When a surface W atom (bonded to 10 W, and to N of the adsorbate; 0.1 Å above the adsorbate-free surface's top heavy atom) beside intact adsorbed SiMe3(NMe2) on adsorbate-free W(110) (surface coverage 0.88 nm⁻²) is calculated with RPBE ΔSCF on r2SCAN+rVV10 geometries (remark: its lab check passed, but had no case like this), the W 4f7/2 binding energy (referenced to the Fermi level, calibrated to one measured line) is 31.29 eV and the W 4f7/2 chemical shift referenced to the substrate's own W 4f7/2 line is -0.10 eV.